{"formula": "V5Ni", "sg": "P2/m", "xc": "PBEsol", "remark": "doubtful: it relaxed to a cell whose proportions differ from the given one's by over 8%", "softest optical mode frequency at q = 0 (negative if unstable) [cm^-1]": 144.9}
{"formula": "YTa2Ni2", "sg": "I4/mmm", "xc": "PBEsol", "softest optical mode frequency at q = 0 (negative if unstable) [cm^-1]": 41.78}
{"formula": "Ge2SSe2Te", "sg": "P3m1, trigonal", "xc": "rVV10", "softest optical mode frequency at q = 0 (negative if unstable) [cm^-1]": 16.46}
{"formula": "chalcopyrite CuBSe2", "sg": "I-42d, tetragonal", "case": "under uniaxial strain of -4.5% in the [001] direction", "xc": "r2SCAN", "softest optical mode frequency at q = 0 (negative if unstable) [cm^-1]": 70.61, "mean κ_lat (T = 300 K) [W m⁻¹ K⁻¹]": 5.402, "phonon thermal conductivity κ_ph in the plane normal to c at 300 K [W m⁻¹ K⁻¹]": 5.165, "lattice thermal conductivity parallel to c (300 K) [W m⁻¹ K⁻¹]": 5.875, "isotopically pure lattice thermal conductivity κ_pure at 300 K, averaged over x, y and z [W m⁻¹ K⁻¹]": 5.631}
{"formula": "VCo2Zn", "sg": "P4/mmm", "xc": "HSE06", "softest optical mode frequency at q = 0 (negative if unstable) [cm^-1]": 172.9}
{"formula": "PbCdF6", "sg": "R-3, rhombohedral", "case": "in the CdRhF6 lattice", "xc": "r2SCAN", "softest optical mode frequency at q = 0 (negative if unstable) [cm^-1]": 76.48}
{"formula": "YNaSSe", "sg": "R3m, rhombohedral", "xc": "HSE06", "softest optical mode frequency at q = 0 (negative if unstable) [cm^-1]": 118.9}
{"formula": "IrPtSn4", "sg": "P4/mmm", "case": "+1.6% biaxial strain in the (001) plane, other dimensions held", "xc": "PBEsol", "softest optical mode frequency at q = 0 (negative if unstable) [cm^-1]": 79.06}
{"formula": "SrBaAg2Sb2", "sg": "P-4m2, tetragonal", "xc": "PBEsol", "softest optical mode frequency at q = 0 (negative if unstable) [cm^-1]": -28.17}
{"formula": "2H-WS2", "sg": "P63/mmc", "case": "+4.5% shear strain between [0001] and [1-100]", "xc": "r²SCAN+D3(BJ)", "softest optical mode frequency at q = 0 (negative if unstable) [cm^-1]": 21.02}
{"formula": "ZnMgSeTe", "sg": "Cc, monoclinic", "xc": "PBEsol", "softest optical mode frequency at q = 0 (negative if unstable) [cm^-1]": 58.07, "mean high-frequency relative permittivity": 6.602, "isotropically averaged refractive index n(λ → ∞)": 2.570}
{"formula": "TlLi2PO4", "sg": "I-42m, tetragonal", "case": "under uniaxial strain of -1% in the [100] direction", "xc": "PBEsol", "softest optical mode frequency at q = 0 (negative if unstable) [cm^-1]": 66.38}
{"formula": "Ba2SrO3", "sg": "Cmcm", "case": "at 3 GPa", "xc": "PBEsol", "softest optical mode frequency at q = 0 (negative if unstable) [cm^-1]": 93.69, "mean high-frequency relative permittivity": 4.557, "isotropically averaged refractive index n(λ → ∞)": 2.135}
{"formula": "Ag3AsO4", "sg": "P-43n, cubic", "case": "(001) in-plane biaxial strain of +3%", "xc": "PET-OMAD-S (machine-learned potential)", "softest optical mode frequency at q = 0 (negative if unstable) [cm^-1]": -27.06}
{"formula": "In5GaAl2O12", "sg": "P1", "case": "+3% biaxial strain in the (100) plane", "xc": "r2SCAN", "softest optical mode frequency at q = 0 (negative if unstable) [cm^-1]": 102.0, "mean high-frequency relative permittivity": 4.037, "isotropically averaged refractive index n(λ → ∞)": 2.009}
{"formula": "PtS", "sg": "P4_2/mmc, tetragonal", "xc": "PBEsol", "softest optical mode frequency at q = 0 (negative if unstable) [cm^-1]": 107.6, "mean κ_lat (T = 300 K) [W m⁻¹ K⁻¹]": 60.03, "phonon thermal conductivity κ_ph in the plane normal to c at 300 K [W m⁻¹ K⁻¹]": 60.42, "lattice thermal conductivity parallel to c (300 K) [W m⁻¹ K⁻¹]": 59.26, "isotopically pure lattice thermal conductivity κ_pure at 300 K, averaged over x, y and z [W m⁻¹ K⁻¹]": 62.44}